First-principles data

compound  system  functional  total intrinsic atomic orbital charge on the outer waters [e]
[NbO(C2H3O2)(OH)2(H2O)2] in water  octahedral, singlet, ligand bound by 1 carboxyl O; ligand, in any protonation state: acetate  ωB97M-V/SMD//B3LYP-D4 with 12 explicit outer waters  0.07
aqueous [Ce(C10H12N2O8)(OH)]²⁻  roughly pentagonal bipyramidal, doublet, ligand bound by 2 amine N and 4 carboxyl O; ligand, in any protonation state: ethylenediaminetetraacetate  ωB97M-V/SMD//B3LYP-D4 with 12 explicit outer waters  -0.83
[TaO(C6H8N3O2)(OH)2] in water  octahedral, singlet, ligand bound by 1 amine N, 1 carboxyl O and 1 ring N, protonated at ring N; ligand, in any protonation state: L-histidinate  ωB97M-V/SMD//B3LYP-D4 with 12 explicit outer waters  -0.12
aqueous [Zr(C6H5O3)(OH)3(H2O)]  octahedral, singlet, ligand bound by 1 carbonyl O and 1 phenolic O; ligand, in any protonation state: maltolate  ωB97M-V/SMD//B3LYP-D4 with 12 explicit outer waters  -0.06
[CuF3(H2O)3] in water  octahedral structure, 2S + 1 = 3  ωB97M-V/SMD//B3LYP-D4 with 12 explicit outer waters  0.27
aqueous-phase [As(H2SiO4)(OH)2]−  trigonal pyramidal, singlet, ligand bound by 1 O, protonated at O ×2; ligand, in any protonation state: silicate  ωB97M-V/SMD//B3LYP-D4 with 12 explicit outer waters  -0.25
[Ga(C6H6NO6)(H2O)2] in water  octahedral, singlet, ligand bound by 1 amine N and 3 carboxyl O; ligand, in any protonation state: nitrilotriacetate  ωB97M-V/SMD//B3LYP-D4 with 12 explicit outer waters  0.06
Sc(C2H7O7P2)(H2O)6²⁺ (aq)  square antiprismatic, singlet, ligand bound by 2 phosphoryl O, protonated at alcohol O and phosphoryl O ×3; ligand, in any protonation state: 1-hydroxyethane-1,1-diphosphonate  ωB97M-V/SMD//B3LYP-D4 with 12 explicit outer waters  0.77
[Ce(C6H5O7)(H2O)5]+ in water  dodecahedral, singlet, ligand bound by 1 alcohol O and 2 carboxyl O, protonated at carboxyl O; ligand, in any protonation state: citrate  ωB97M-V/SMD//B3LYP-D4 with 12 explicit outer waters  0.39
triply charged cation [Fe(C3H4N2)3(H2O)3]³⁺ in water  octahedral, sextet, ligand bound by 3 ring N, protonated at ring N ×3; ligand, in any protonation state: imidazole  ωB97M-V/SMD//B3LYP-D4 with 12 explicit outer waters  0.63